Calculations on Al2SiO5 [C2] with r2SCAN yield a total magnetic moment per atom of 0.00 μB/atom.
Calculations on Ag<sub>3</sub>O<sub>4</sub>PdY [Pnma] with r2SCAN+rVV10 yield a crystal density of 7.35 g/cm3, an energy relative to the most stable decomposition products of 98 meV per atom and a cohesive energy E<sub>c</sub> of 4.58 eV atom⁻¹.
With r2SCAN+U, we obtain for CoF<sub>6</sub>Fe [P6/m] a crystal density of 3.11 g/cm3 and an energy relative to the most stable decomposition products of 23 meV per atom.
Calculations on BeMgO<sub>3</sub>Zn [Pna2<sub>1</sub>] with r2SCAN yield a theoretical bandgap energy of 3.76 eV.
Calculations on Bi<sub>2</sub>Mn<sub>2</sub>O<sub>7</sub> [Fd-3m] with r2SCAN+U yield a cell volume per atom of 11.9 Å^3/atom.
Calculations on BaSb<sub>2</sub>Te<sub>4</sub> [R-3m] with HSEsol yield a theoretical bandgap energy of 0.64 eV.
Calculations on Mn<sub>2</sub>RhRu<sub>2</sub>Sn [P-3m1] with r2SCAN yield a maximum on-site magnetic moment of 3.68 μB, a saturation magnetic polarisation J<sub>s</sub> of 0.00 T, a modulus of the electron spin polarization P(E<sub>F</sub>) of 0.00 % and a magnetic energy difference ΔE = E<sub>other</sub> − E<sub>FM</sub> (lowest-energy other order) of -37 meV per magnetic atom.
With RPBE, we obtain for B5C2N5 [P3m1] (compare: mixture) a RPBE band gap of 4.02 eV.
Calculations on Th2C3 [I-43d] with r2SCAN yield a cell volume per atom of 15.7 Å^3/atom.
With r2SCAN+rVV10, we obtain for Al<sub>2</sub>O<sub>5</sub>Sn [P-3m1] a total magnetic moment per atom of 0.00 μB/atom.
Calculations on LiMnTe<sub>2</sub> [P3m1] with r2SCAN yield a cell volume per atom of 30.5 Å^3/atom.
With r2SCAN+rVV10, we obtain for K<sub>3</sub>Sb<sub>2</sub>Sm [P-3m1] (NSP calculation) a cell volume per atom of 33.2 Å^3/atom.
Calculations on MoO<sub>4</sub>Sb [Pna2<sub>1</sub>] with r2SCAN+U (remark: the magnetic order is undecided) yield a total magnetic moment per atom of 0.17 μB/atom.
Calculations on Fe7Al27N34 [C222] with r2SCAN yield a μ₀M (noncollinearity allowed) of 0.03 T.
With r2SCAN+U, we obtain for CoF<sub>4</sub>Li [I4<sub>1</sub>md] a bulk modulus K of 76 GPa.
Calculations on AuGaHfO<sub>3</sub> [P2<sub>1</sub>/c] with r2SCAN yield a formation enthalpy of -2.45 eV atom⁻¹.